Computed values

Task: estimate the r²SCAN result for Ca$_{2}$CdP$_{2}$ (space group Cmc2$_{1}$, No. 36).
Answer: maximum Pockels coefficient r$_{max}$ 1.58 pm/V, (n³r)_max 36.6 pm/V and maximum n³r/ε with ε along the applied field 2.20 pm/V

Q: What does r²SCAN and r²SCAN+rVV10 give for MgIn2Te2Se2 (space group C2)?
A: The maximum Pockels coefficient r$_{max}$ is 6.29 pm/V, the (n³r)_max is 118 pm/V and the maximum n³r/ε with ε along the applied field is 11.8 pm/V.

Q: What does r²SCAN give for BGeLiO$_{4}$ (space group I-4, No. 82)?
A: The maximum Pockels coefficient r$_{max}$ is 1.45 pm/V, the (n³r)_max is 7.06 pm/V and the maximum n³r/ε with ε along the applied field is 1.14 pm/V.

Task: estimate the r²SCAN and r²SCAN+rVV10 result for GaPSe2S2 (space group P222).
Answer: maximum Pockels coefficient r$_{max}$ 1.88 pm/V, (n³r)_max 18.5 pm/V and maximum n³r/ε with ε along the applied field 2.74 pm/V

Q: What does r²SCAN give for N$_{12}$P$_{6}$SeZn$_{4}$ (space group I-43m, No. 217)?
A: The maximum Pockels coefficient r$_{max}$ is 0.92 pm/V, the (n³r)_max is 8.17 pm/V, the maximum n³r/ε with ε along the applied field is 1.00 pm/V and the optical index n is 2.074.

Task: estimate the r²SCAN result for Mg3ZnS4 (space group P-43m).
Answer: maximum Pockels coefficient r$_{max}$ 0.24 pm/V, (n³r)_max 2.04 pm/V, maximum n³r/ε with ε along the applied field 0.30 pm/V and optical index n 2.032

Q: What does r²SCAN give for GaS$_{5}$ScSr$_{2}$ (space group Cmc2$_{1}$, No. 36)?
A: The maximum Pockels coefficient r$_{max}$ is 1.94 pm/V, the (n³r)_max is 23.0 pm/V and the maximum n³r/ε with ε along the applied field is 1.76 pm/V.

Q: What does r²SCAN give for BBr$_{2}$KO$_{3}$Zn$_{2}$ (space group R32, No. 155)?
A: The maximum Pockels coefficient r$_{max}$ is 0.49 pm/V, the (n³r)_max is 1.95 pm/V and the maximum n³r/ε with ε along the applied field is 0.44 pm/V.

Task: estimate the r²SCAN result for O$_{4}$PTl$_{3}$ (space group P6$_{3}$, No. 173).
Answer: maximum Pockels coefficient r$_{max}$ 8.58 pm/V, (n³r)_max 79.6 pm/V and maximum n³r/ε with ε along the applied field 4.46 pm/V

Task: estimate the r²SCAN result for CuZn2AlS4 (space group I-42m).
Answer: maximum Pockels coefficient r$_{max}$ 1.11 pm/V, (n³r)_max 15.2 pm/V and maximum n³r/ε with ε along the applied field 1.83 pm/V

Task: estimate the r²SCAN and r²SCAN+rVV10 result for AgGaSe$_{4}$Si (space group I-4, No. 82).
Answer: maximum Pockels coefficient r$_{max}$ 4.41 pm/V, (n³r)_max 80.9 pm/V and maximum n³r/ε with ε along the applied field 8.61 pm/V

Q: What does r²SCAN and r²SCAN+rVV10 give for CaMgP2Se6 (space group R3)?
A: The maximum Pockels coefficient r$_{max}$ is 1.64 pm/V, the (n³r)_max is 25.9 pm/V and the maximum n³r/ε with ε along the applied field is 2.71 pm/V.

Q: What does r²SCAN give for BeS$_{5}$Zn$_{4}$ (space group I-4m2, No. 119)?
A: The maximum Pockels coefficient r$_{max}$ is 1.53 pm/V, the (n³r)_max is 18.9 pm/V and the maximum n³r/ε with ε along the applied field is 2.24 pm/V.

Task: estimate the r²SCAN result for Li$_{2}$O$_{6}$SnTe (space group Pnn2, No. 34).
Answer: maximum Pockels coefficient r$_{max}$ 0.89 pm/V, (n³r)_max 5.52 pm/V and maximum n³r/ε with ε along the applied field 0.43 pm/V

Task: estimate the r²SCAN and r²SCAN+rVV10 result for BiGaS$_{5}$Sr$_{2}$ (space group Cmc2$_{1}$, No. 36).
Answer: maximum Pockels coefficient r$_{max}$ 3.66 pm/V, (n³r)_max 57.4 pm/V and maximum n³r/ε with ε along the applied field 2.72 pm/V

Q: What does r²SCAN give for AgAlGeO$_{4}$ (space group I-4, No. 82)?
A: The maximum Pockels coefficient r$_{max}$ is 2.52 pm/V, the (n³r)_max is 13.4 pm/V and the maximum n³r/ε with ε along the applied field is 1.69 pm/V.

Task: estimate the r²SCAN and r²SCAN+rVV10 result for ordered SnSe$_{0.5}$S$_{1.5}$ (space group Cm, No. 8).
Answer: maximum Pockels coefficient r$_{max}$ 0.84 pm/V, (n³r)_max 17.8 pm/V and maximum n³r/ε with ε along the applied field 1.47 pm/V

Task: estimate the r²SCAN result for GeO2 (space group Cc).
Answer: maximum Pockels coefficient r$_{max}$ 1.93 pm/V, (n³r)_max 8.20 pm/V and maximum n³r/ε with ε along the applied field 1.69 pm/V

Task: estimate the r²SCAN result for CdBeSi2P4 (space group I-4).
Answer: maximum Pockels coefficient r$_{max}$ 2.52 pm/V, (n³r)_max 72.4 pm/V and maximum n³r/ε with ε along the applied field 6.47 pm/V

Q: What does r²SCAN give for GaLiO$_{8}$Rh$_{4}$ (space group F-43m, No. 216)?
A: The maximum Pockels coefficient r$_{max}$ is 0.92 pm/V, the (n³r)_max is 15.4 pm/V, the maximum n³r/ε with ε along the applied field is 1.54 pm/V and the optical index n is 2.561.

Task: estimate the r²SCAN result for Ag2CdSiSeS3 (space group Cm).
Answer: maximum Pockels coefficient r$_{max}$ 3.31 pm/V, (n³r)_max 52.6 pm/V and maximum n³r/ε with ε along the applied field 5.59 pm/V

Task: estimate the r²SCAN result for Li$_{7}$NbO$_{6}$ (space group R3, No. 146).
Answer: maximum Pockels coefficient r$_{max}$ 1.25 pm/V, (n³r)_max 7.69 pm/V and maximum n³r/ε with ε along the applied field 0.61 pm/V

Q: What does r²SCAN give for Y4C3 (space group I-43d)?
A: The maximum Pockels coefficient r$_{max}$ is 8.39 pm/V, the (n³r)_max is 427 pm/V, the maximum n³r/ε with ε along the applied field is 5.23 pm/V and the optical index n is 3.706.

Task: estimate the r²SCAN and r²SCAN+rVV10 result for AlSb (space group F-43m, No. 216).
Answer: maximum Pockels coefficient r$_{max}$ 2.14 pm/V, (n³r)_max 69.1 pm/V, maximum n³r/ε with ε along the applied field 6.04 pm/V and optical index n 3.186
When AlSb (F-43m) is measured, the refractive index is 3.4 (zincblende, at 785 nm).